{"compound": "Ag3BiS4", "space_group": "No. 121", "method": "BEEF-vdW", "lowest optical phonon frequency at Γ (imaginary shown as negative) [1/cm]": 32.12}
{"compound": "FrCoF6", "space_group": "No. 148", "method": "PBEsol", "transverse sound velocity vt of the polycrystalline aggregate [km s⁻¹]": 0.978, "ΘD (elastic) [K]": 126.1}
{"compound": "LiZrRhGe", "space_group": "F-43m", "method": "MS2", "heat of formation [eV per atom]": -0.79}
{"compound": "CaMgPH", "space_group": "No. 166", "system": "+1% biaxial strain parallel to (11-20)", "method": "HSE03", "lowest optical phonon frequency at Γ (imaginary shown as negative) [1/cm]": 119.0}